Computed values

Within r²SCAN with spin–orbit coupling, Co1 Pd2 [I4/mmm] is found to have a magnetocrystalline anisotropy constant of 2.15 MJ/m³, a magnetic anisotropy energy (MAE) of 0.56 meV per magnetic atom, a μ₀H_K of 7.0 T, a magnetic hardness parameter of 2.12 and an upper bound on (BH)_max of 120 kJ/m³.

Within DFT-r2SCAN, Ir1 K2 O12 Os3 [C2] is found to have an Ir quadrupolar coupling constant C$_Q$ (absolute value) of 278 MHz and a highest-frequency Ir NQR line of 139 MHz.

Co3 Mn2 Zn1 [Cmmm] was studied in r²SCAN with spin–orbit coupling, where its magnetocrystalline anisotropy constant equals 0.22 MJ/m³, its magnetic anisotropy energy (MAE) equals 0.020 meV per magnetic atom, its μ₀H_K equals 0.32 T, its magnetic hardness parameter equals 0.30 and its upper bound on (BH)_max equals 367 kJ/m³.

Po-site Nb in PoO$_2$ (polonium dioxide) [Fm$\bar{3}$m] (under the most favorable growth conditions for the defect) was studied in r²SCAN with HSE06 band edges, where its formation energy (charge +1, Fermi level at VBM) equals -1.90 eV and its formation energy (charge 0, Fermi level at VBM) equals 0.68 eV.